First-principles data

According to PET-OMat-S (machine-learned potential), Mg2ZnCdSSe3 in Cm has a V/N of 25.8 A^3/atom. According to hybrid DFT (HSE06), Cd_In in Pb3InZr5 in P6_3/mcm, No. 193 (on 1 of 4 sublattice sites) has a near-Fermi-level density of states (DOS, window half-width ≈ 0.4 eV) of 0.533 states/eV per atom. According to hybrid DFT (HSE06), AuPd4Sc5 in P4/mmm, No. 123 has a near-Fermi-level density of states (DOS, window half-width ≈ 0.2 eV) of 0.516 states/eV per atom. According to DFT (PBEsol), NaCl-type radium oxide has a V/N of 22.8 A^3/atom.